Calculated properties

Calculations on the reaction H2* → 2 H* on Al-terminated γ-TiAl(110) precovered with 7.3 I per nm² (A = 1.37 nm²) with rev-vdW-DF2 (remark: not checked against measurements; the surface itself rearranges; the layer rearranges into a lower form than its reference; an adsorbed state may be short-lived; the search may have missed a lower arrangement of the layer; may include a further rebuilding of the surface) yield a ΔE_rxn (species adsorbed separately) of -1.92 eV.
Calculations on the reaction SiBrI2* → SiI2* + Br* on Mo/Si-terminated tetragonal MoSi2(110) with RPBE//rev-vdW-DF2 (remark: not checked against measurements) yield a ΔE_rxn (species adsorbed separately) of 0.06 eV.
Calculations on the reaction Al(CH2CHCH2)Cl2* → AlCl2* + CH2CHCH2* on Al-terminated NiAl(100) with RPBE//rev-vdW-DF2 (remark: this method puts whole depositions too far uphill) yield a ΔE_rxn (species adsorbed separately) of -0.56 eV.
Calculations on the reaction Al(N(CH3)2)(iPr-amd)* → Al(N(CH3)2)* + iPr-amd* on Al/Cu-terminated η2-CuAl(001) (axes b < c < a) (iPr-amd: N,N'-diisopropylacetamidinate) with r2SCAN+rVV10//rev-vdW-DF2 (remark: this method puts whole depositions too far uphill) yield a ΔE_rxn (species adsorbed separately) of -0.13 eV.
With optB88-vdW//rev-vdW-DF2, we obtain for the step RuCl₄* → RuCl₃* + Cl* on Si-precovered CsCl-type RuSi(110) (Ru/Si termination, 14.4 Si nm⁻²) (A = 0.97 nm²) (remark: this method puts whole depositions too far uphill; the surface itself rearranges; the layer rearranges into a higher form than its reference, and a lower one may exist; an adsorbed state may be short-lived) a ΔE_rxn (species adsorbed separately) of -1.75 eV.
Calculations on the reaction NH* → H* + N* on Al/Co-terminated CoAl(110) precovered with 14.3 Al per nm² (A = 0.91 nm²) with rev-vdW-DF2 (remark: not checked against measurements; the surface itself rearranges) yield a ΔE_rxn (species adsorbed separately) of -0.08 eV.
Calculations on the reaction SiH2(g) → SiH2* (addition to dangling bonds; the Si atom bridges the two sites) at two bonded surface atoms (bare C and bare C) on otherwise H-covered diamond(110) (1.07 nm² cell) with HSE06-D3(BJ)//r2SCAN+rVV10 (remark: not checked against measurements; a structure isn't fully relaxed) yield a reaction energy from separated reactants to product of -3.46 eV.
Calculations on the reaction SiH3* + H* → SiH4(g) (recombinative desorption) at two neighbouring top atoms (N-SiH3 and N-H) on otherwise H-terminated GaN(0001̄) (H on 3 of every 4 surface atoms, 1.05 nm² slab cell) with r2SCAN+rVV10 (remark: not checked against measurements) yield a ΔE_rxn (separated products) of 5.23 eV.
Calculations on CCCH₂CH₂C(O)O* dissociation to CCCH₂CH₂CO* + O* at the (100) surface of iridium with optB88-vdW//rev-vdW-DF2 (remark: not checked against measurements) yield a ΔE_rxn (species adsorbed separately) of -0.18 eV.
Calculations on the reaction SiH3OCH(CH3)2* → SiH2OCH(CH3)2* + H* on Si/Ti-terminated Ti5Si3(0001) with RPBE//rev-vdW-DF2 (remark: not checked against measurements; the program warned about an electronic state) yield a ΔE_rxn (species adsorbed separately) of -0.95 eV.
Calculations on the reaction cyclo[C(CH3)(NCH3)N(CH3)SiH]* → SiHN(C(CH3)(NCH3))(CH3)* on Ni(111) with optB88-vdW//rev-vdW-DF2 (remark: not checked against measurements) yield a ΔE_rxn (species adsorbed separately) of -0.90 eV.
With optB88-vdW//rev-vdW-DF2, we obtain for CHCCCHCHC(a) → CCHCHC(a) + CHC(a) on oxygen-precovered rhodium (211) at 5.6 O nm⁻² (A = 1.07 nm²) (remark: not checked against measurements; the layer rearranges into a higher form than its reference, and a lower one may exist; the search may have missed a lower arrangement of the layer) a ΔE_rxn (species adsorbed separately) of -0.43 eV.